DFT results

Calculations on BiPd6Mg5 (Cmmm) with r2SCAN yield a density of 8.08 g/cm³, a cohesive energy of 3.57 eV/atom and a states at Fermi level of 0.35 per eV per atom.

With OFR2, we obtain for Ni3Se8 (R-3) a density of 6.60 g/cm³ and a states at Fermi level of 0.54 per eV per atom.

Calculations on W7Zr24NiN48 (Cm) with r2SCAN yield a density of 7.03 g/cm³ and a cohesive energy of 6.68 eV/atom.

With r2SCAN+rVV10, we obtain for tetragonal perovskite strontium stannate a density of 6.42 g/cm³, an energy above competing phases of 7 meV/atom and a cohesive energy of 5.32 eV/atom. In the lab, SrSnO3 (perovskite, Pnma) shows a density of 6.434 g/cm³ (from unit-cell volume).

With r2SCAN, we obtain for SnCu4 (I4/m) a density of 9.19 g/cm³, a cohesive energy of 3.72 eV/atom and a states at Fermi level of 0.24 per eV per atom.

Calculations on Zr16ScY15O56 (R-3m) with r2SCAN yield a density of 5.39 g/cm³, an energy above competing phases of 68 meV/atom and a cohesive energy of 7.34 eV/atom.

With r2SCAN, we obtain for Al2GeTe (I-42d) a density of 3.95 g/cm³, an energy above competing phases of -5 meV/atom and a cohesive energy of 3.60 eV/atom.

Calculations on Ga6NbZr (P4/mmm) with r2SCAN yield a density of 7.63 g/cm³, an energy above competing phases of 4 meV/atom, a cohesive energy of 4.07 eV/atom and a states at Fermi level of 0.17 per eV per atom.

Calculations on LuPtGa5 (P4/mmm) with r2SCAN yield a density of 9.55 g/cm³, an energy above competing phases of 23 meV/atom, a cohesive energy of 4.02 eV/atom and a states at Fermi level of 0.32 per eV per atom.

Calculations on RuTi2 (I4/mmm) with r2SCAN yield a density of 7.18 g/cm³, an energy above competing phases of 19 meV/atom, a cohesive energy of 5.78 eV/atom and a states at Fermi level of 0.94 per eV per atom.

With r2SCAN, we obtain for Ag18CuN6Se5O18 (P3) a density of 6.61 g/cm³, an energy above competing phases of 385 meV/atom and a cohesive energy of 3.11 eV/atom.

Calculations on Mg3Cd (P63/mmc) with r2SCAN yield a density of 3.60 g/cm³, an energy above competing phases of -8 meV/atom, a cohesive energy of 1.63 eV/atom and a states at Fermi level of 0.28 per eV per atom.

Calculations on Co3Fe2Ge (P-3m1) with r2SCAN yield a density of 8.64 g/cm³, an energy above competing phases of 2 meV/atom, a cohesive energy of 4.77 eV/atom and a states at Fermi level of 0.21 per eV per atom.

Calculations on GdTaO4 (P2/c) with r2SCAN yield a density of 8.81 g/cm³, an energy above competing phases of -63 meV/atom and a cohesive energy of 7.40 eV/atom.

With r2SCAN+rVV10, we obtain for BeZnO2 (I-42d) a density of 4.94 g/cm³, an energy above competing phases of 38 meV/atom and a cohesive energy of 5.10 eV/atom.

With r2SCAN, we obtain for Sc21N13 (R3) (nonmagnetic calculation) a density of 3.74 g/cm³, a cohesive energy of 5.94 eV/atom and a states at Fermi level of 0.709 per eV per atom.

With r2SCAN, we obtain for SrTi7Al24 (P4/mmm) a density of 3.39 g/cm³, an energy above competing phases of 103 meV/atom, a cohesive energy of 4.09 eV/atom and a states at Fermi level of 0.44 per eV per atom.

Calculations on OsZr8Hf7O32 (P1) with r2SCAN yield a density of 8.21 g/cm³, an energy above competing phases of 50 meV/atom and a cohesive energy of 7.49 eV/atom.

Calculations on ordered GeSe0.5S0.5 (P21/m) with r2SCAN+D4 yield a density of 4.71 g/cm³ and an energy above competing phases of 23 meV/atom.

With r2SCAN, we obtain for ScLaGe (I4/mmm) a density of 5.44 g/cm³, an energy above competing phases of -39 meV/atom and a states at Fermi level of 0.50 per eV per atom.

With r2SCAN, we obtain for AuGaTe (P21/c) a density of 8.44 g/cm³, an energy above competing phases of 17 meV/atom and a cohesive energy of 3.11 eV/atom.

Calculations on Nb3B4 (Immm) (nonmagnetic calculation) with r2SCAN yield a density of 7.30 g/cm³, a cohesive energy of 7.11 eV/atom and a states at Fermi level of 0.278 per eV per atom. Measurements on Nb3B4 (orthorhombic, Immm) find a density of 7.28 g/cm³ (theoretical density).

With r2SCAN+rVV10, we obtain for Si3As4 (P-43m) a density of 4.27 g/cm³, an energy above competing phases of 53 meV/atom and a cohesive energy of 3.87 eV/atom.

With r2SCAN+rVV10, we obtain for BiK2RbSe3 (P213) a density of 4.26 g/cm³, an energy above competing phases of -13 meV/atom and a cohesive energy of 3.03 eV/atom.

With r2SCAN, we obtain for Ir5TiSc2B2 (P4/mbm) a density of 13.67 g/cm³, an energy above competing phases of -30 meV/atom, a cohesive energy of 7.05 eV/atom and a states at Fermi level of 0.24 per eV per atom.

With r2SCAN, we obtain for Bi2Ni2CoS2 (C2/m) a density of 8.54 g/cm³, a cohesive energy of 3.76 eV/atom and a states at Fermi level of 0.29 per eV per atom.

Calculations on AuHf (P4/nmm) with PBEsol yield a density of 16.55 g/cm³, an energy above competing phases of -19 meV/atom and a states at Fermi level of 0.51 per eV per atom.

Calculations on Sn2Cd2As3N (C2) with r2SCAN+rVV10 yield a density of 6.03 g/cm³, an energy above competing phases of 91 meV/atom, a cohesive energy of 3.00 eV/atom and a states at Fermi level of 0.00 per eV per atom.

With r2SCAN, we obtain for Mn3CdSr8Ge8O4S24 (I-4) a density of 3.48 g/cm³, an energy above competing phases of -3 meV/atom and a cohesive energy of 4.34 eV/atom.

Calculations on Ga9Cu2Y3 (Immm) with r2SCAN yield a density of 6.81 g/cm³, an energy above competing phases of 18 meV/atom, a cohesive energy of 3.80 eV/atom and a states at Fermi level of 0.37 per eV per atom.

Calculations on Nb6CsTe8 (P-3) with r2SCAN+rVV10 yield a density of 7.48 g/cm³, an energy above competing phases of 9 meV/atom, a cohesive energy of 4.74 eV/atom and a states at Fermi level of 0.24 per eV per atom.

With r2SCAN, we obtain for AlGaAg2O4 (P2/m) a density of 6.80 g/cm³, an energy above competing phases of 7 meV/atom and a cohesive energy of 4.74 eV/atom.